Simulation summary

compound & space group & case & functional & remark & result \\
\hline
ordered SnS₁.₇₅Se₀.₂₅ & Pm, no. 6 & -3% uniaxial deformation along [100] & PBE+D3(BJ) & - & maximum distance from Sn to its first-shell neighbors 2.692 Å; mean transverse normal strain 0.837 % \\
CoAg₃Cu₂ & P4mm, no. 99 & - & PET-OMat-S (machine-learned potential) & - & bulk elastic modulus 113 GPa \\
GaAl₃As₃Sb & Pmm2, no. 25 & - & B3PW91 & - & theoretical smallest valence-to-conduction band gap at the same k-point 2.037 eV \\
TiSi & Cmmm, no. 65 & -1.2% biaxial strain parallel to (100) & PET-OMAD-S (machine-learned potential) & without LO-TO splitting & ω_max(Γ) 378 cm^-1 \\